Calculated properties

Within r2SCAN meta-GGA, Ga₂Fe₃ (R3̄m) is found to have a V/N of 13.7 Å^3/atom.
BiInWSe5 (P3) was studied in r2SCAN+rVV10, where its V/N equals 26.1 Å^3/atom.
Ta4Si (P4/mcc) was studied in r2SCAN meta-GGA, where its V/N equals 17.4 Å^3/atom.
Ba2Bi2OSe4 (P212121) was studied in r2SCAN+rVV10, where its V/N equals 29.5 Å^3/atom.